We ran HSE06 on a pair made of Ge on the Si site and O on the N site (GeSi–ON) in β-Si₃N₄ (charge 0, spin 1/2, on the N site with 3 Si at a mean 1.73 Å, about Cs symmetry, nucleus: N with 2 Si at 1.72 Å and 1 Ge at 1.84 Å, 1.84 Å from the atom with the most spin) (remark: this charge is never the stable one) and found that its ¹⁴N HFC principal value A_ii (lowest in magnitude) is 4.70 MHz, its principal component of A(¹⁴N) with the second-largest magnitude is 4.71 MHz, its ¹⁴N HFC tensor principal value of greatest magnitude is 27.9 MHz and its core-polarization contribution to the ¹⁴N isotropic hyperfine coupling constant is -7.49 MHz.